First-principles data

* methylated a-SiO₂ slab modeling SiOCH, bearing 2.8 Si-CH₃ groups and 1.4 OH groups per nm², reaction O-H* + CoCp2 → O-Co(C5H5)* + CpH (CoCp2 = bis(cyclopentadienyl)cobalt) at a full inhibitor layer of bis(dimethylamino)dimethylsilane (bound by SiMe2(NMe2)2 + H* → SiC4H12N* + C2H7N; 0.7 per nm²), 1.45 nm² cell, gas at 10 Pa: transition-state theory on optB88-vdW//r²SCAN+rVV10 (remark: not checked against measurements; from a constrained structure, not a true saddle; one patch of a glass that a learned potential made; the slab may have a lower form; with estimated vibrations) log10(net TOF / s⁻¹) at 150 °C, without competing reactions -10.8, log10(net TOF / s⁻¹) at 250 °C, without competing reactions -8.7, log10(net TOF / s⁻¹) at 350 °C, without competing reactions -7.3
* bare ruthenium(0001), reaction C4H7O* + H2 → butanal + H* at a full inhibitor layer of butanal (bound by butanal → C4H7O* + ½ H2; 3.8 per nm²), 1.57 nm² cell, gas at 10 Pa: transition-state theory on rev-vdW-DF2//r²SCAN+rVV10 (remark: r2SCAN+rVV10 missed its lab check on layers' densities and losses; includes a rearrangement of the surface; the adsorbed molecule has a nearly broken bond; the loss may only thin the layer; with estimated vibrations) log10(net TOF / s⁻¹) at 150 °C, without competing reactions -0.6, log10(net TOF / s⁻¹) at 250 °C, without competing reactions 1.1, log10(net TOF / s⁻¹) at 350 °C, without competing reactions 2.2, log10(net TOF / s⁻¹) at 450 °C, without competing reactions 2.9
* amorphous Si3N4 with 4.3 NH2 and 4.3 NH per nm², reaction Ru(chd)(CO)3 → RuC9H8O3(NH2)* (in which the surface's Si-N bond parts, with what it took from the surface in brackets; Ru(chd)(CO)3 = tricarbonyl(1,3-cyclohexadiene)ruthenium) at a full inhibitor layer of acetylacetone (enol) (bound by Hacac + NH2* → C5H7O2* + NH3; 3.4 per nm²), less one molecule per cell,, 1.16 nm² cell, gas at 10 Pa: transition-state theory on r²SCAN+rVV10 (remark: not checked against measurements; a lower path may exist; its edge-sharing tetrahedra may be unusually reactive; one patch of a glass that a learned potential made; the product can fall back, so it assumes a further step that takes 1 s; the slab has a lower form; with estimated vibrations) log10(net TOF / s⁻¹) at 150 °C, without competing reactions -19.9, log10(net TOF / s⁻¹) at 250 °C, without competing reactions -19.1, log10(net TOF / s⁻¹) at 350 °C, without competing reactions -18.6